Computed values

formula; symmetry; system; theory; remark; result
HfFe5; F-43m, #216; neutral Hf monovacancy (V_{Hf}), 24-atom host supercell; r2SCAN+rVV10; -; "mean density of states in a window of roughly ±0.4 eV centred on EF 0.629 states/eV per atom; DOS spin polarization near EF -46.40 %; total magnetic moment per cell 49.14 Bohr magnetons; maximum local spin moment 3.075 Bohr magnetons"
corundum-type divanadium trioxide; -; H dopant on an O site (H_{O}), 8.33% H substitution; DFT (PBEsol); -; "mean density of states in a window of roughly ±0.4 eV centred on EF 0.590 states/eV per atom; DOS spin polarization near EF 5.41 %; total magnetic moment per cell 6.814 Bohr magnetons; maximum local spin moment 0.948 Bohr magnetons"
awaruite (Ni3Fe); -; Au dopant on a Ni site (Au_{Ni}), 1 of 24 replaced; DFT (PBEsol); -; "mean density of states in a window of roughly ±0.4 eV centred on EF 0.903 states/eV per atom; DOS spin polarization near EF -61.90 %; total magnetic moment per cell 37.11 Bohr magnetons; maximum local spin moment 2.889 Bohr magnetons"
Fe15Si; Pm-3m, #221; -; vdW-DF-cx; -; "mean density of states in a window of roughly ±0.4 eV centred on EF 0.958 states/eV per atom; DOS spin polarization near EF 9.66 %; maximum local spin moment 2.389 Bohr magnetons"
In3Se2S2; R3m; neutral S vacancy (site 1 of 2), 28-atom cell; HSE12s; -; mean density of states in a window of roughly ±0.4 eV centred on EF 0.191 states/eV per atom
Sr2AuBi; P4/mmm, #123; neutral Sr monovacancy (V_{Sr}), 32-atom host supercell; r2SCAN+SOC; -; mean density of states in a window of roughly ±0.4 eV centred on EF 0.356 states/eV per atom
Au9CuIn2; P4/mmm, #123; Pt dopant on an Au site (Pt_{Au}) (site 3 of 4), 1 of 18 replaced; DFT (r2SCAN); -; mean density of states in a window of roughly ±0.4 eV centred on EF 0.298 states/eV per atom
AuCu5Sn6; P-3m1; Sb substituting for Sn (site 2 of 3), 5.56% Sb; DFT (PBEsol); -; mean density of states in a window of roughly ±0.4 eV centred on EF 0.324 states/eV per atom
K4PtP2; R-3m, #166; -; vdW-DF-cx; -; mean density of states in a window of roughly ±0.4 eV centred on EF 0.655 states/eV per atom
molybdenum mononitride (MoN); P31c, #159; Mg dopant on a Mo site (Mg_{Mo}) (site 1 of 2), 1 of 24 replaced; AM05; -; mean density of states in a window of roughly ±0.4 eV centred on EF 0.403 states/eV per atom
Pt2Ga2Al; P-3m1, #164; -; hybrid DFT (HSE06); -; mean density of states in a window of roughly ±0.4 eV centred on EF 0.165 states/eV per atom
Ti6PtGe2; P-62m, #189; -; HSE12s; -; mean density of states in a window of roughly ±0.4 eV centred on EF 0.724 states/eV per atom
Hf3Rh2CuGaAl2; Cm; neutral Hf-on-Rh antisite, 27-atom cell; hybrid DFT (HSE06); -; mean density of states in a window of roughly ±0.4 eV centred on EF 0.355 states/eV per atom
WV3SeTe7; Cm, #8; neutral O in an interstitial position (O_{i}), 36-atom host supercell; SOGGA11; doubtful; "mean density of states in a window of roughly ±0.4 eV centred on EF 0.532 states/eV per atom; DOS spin polarization near EF -2.32 %; total magnetic moment per cell 2.013 Bohr magnetons; maximum local spin moment 0.824 Bohr magnetons"
W2TiMoTe8; P-6m2; neutral Te interstitial, 36-atom cell; hybrid DFT (HSE06); doubtful: the cells may differ in a second way, such as a distortion that only some of them made, so their differences needn't come from the stated change; mean density of states in a window of roughly ±0.4 eV centred on EF 0.133 states/eV per atom
OsTlOCl4; -; As dopant on an O site (As_{O}) in a sheet, 1 of 4 replaced; DFT (PBEsol); -; mean density of states in a window of roughly ±0.4 eV centred on EF 0.477 states/eV per atom
L12 Ni3Ge; -; Pd dopant on a Ge site (Pd_{Ge}), 1 of 8 replaced; DFT-LDA; -; "mean density of states in a window of roughly ±0.4 eV centred on EF 1.034 states/eV per atom; total magnetic moment per cell 0.010 Bohr magnetons; maximum local spin moment 0.000 Bohr magnetons"
HfWSi2C4; P3m1, #156; Ge dopant on a C site (Ge_{C}) (next to 4 Si), 1 of 16 replaced; WC; -; mean density of states in a window of roughly ±0.4 eV centred on EF 0.360 states/eV per atom
CoIn8; P31m; -; AM05; -; mean density of states in a window of roughly ±0.4 eV centred on EF 0.518 states/eV per atom
CuMn2S4; Fd-3m, #227; N dopant on a S site (N_{S}), 12.5% N substitution; GAM; -; "mean density of states in a window of roughly ±0.4 eV centred on EF 0.386 states/eV per atom; DOS spin polarization near EF 40.99 %; total magnetic moment per cell 12.82 Bohr magnetons; maximum local spin moment 3.388 Bohr magnetons"
Ir2ZnGa; Fm-3m, #225; neutral Ir monovacancy (V_{Ir}), 32-atom host supercell; r2SCAN+SOC; -; mean density of states in a window of roughly ±0.4 eV centred on EF 0.346 states/eV per atom
Mg3Pt2Au; P4/mmm; neutral Pt vacancy, 54-atom cell; hybrid DFT (HSE06); -; mean density of states in a window of roughly ±0.4 eV centred on EF 0.215 states/eV per atom
Pd3Se4; I41/amd, #141; Cl dopant on a Se site (Cl_{Se}), 1 of 16 replaced; DFT (r2SCAN); -; mean density of states in a window of roughly ±0.4 eV centred on EF 0.513 states/eV per atom
beta-Ti3Au; -; Pd dopant on a Ti site (Pd_{Ti}), 1 of 24 replaced; DFT-LDA; -; mean density of states in a window of roughly ±0.4 eV centred on EF 1.103 states/eV per atom